DFT results

Calculations on SrZrO3 [P4/mbm] with DFT-PBEsol (remark: without LO-TO splitting) yield a highest zone-center phonon frequency of 763 cm-1.
Calculations on MoReS₂Se₂ [P6̄m2] (+1.5% (0001) biaxial strain, out-of-plane dimension fixed) with r²SCAN+D3(BJ) yield a mean distance to the nearest neighbour of 2.468 Å, a shortest distance from S to its first shell of neighbours of 2.420 Å and a longest distance from S to its first shell of neighbours of 2.420 Å.
With DFT-PBEsol, we obtain for Mn₃CdZn₂ [Cmmm] (remark: doubtful) a volume of 14 Å³/atom.
Calculations on CuPt-ordered GaAlAs2 [R3m] (at 1.5 GPa) with GFN1-xTB (tight binding) yield a volume of 22 Å³/atom.
Calculations on RbCdSb [P4/nmm] (ε_biax = +1.2% in the (001) plane) with PET-OMAD-S+D3(BJ) (machine-learned potential) yield a volume of 31 Å³/atom.
Calculations on ordered Si₀.₅Ge₀.₅ [Cm] with GFN1-xTB (tight binding) yield a volume of 23 Å³/atom.
Calculations on ordered Mg₀.₅Hg₀.₅I₂ [P4̄m2] (ε_biax = +0.75% in the (001) plane) with optB88-vdW (remark: without LO-TO splitting) yield a highest zone-center phonon frequency of 302 cm-1.
Calculations on NbMoSe2S2 [P3m1] (P3m1 order with 20% unlike pairs) with PBE+D3(BJ) yield a formation energy of -0.9 eV/atom.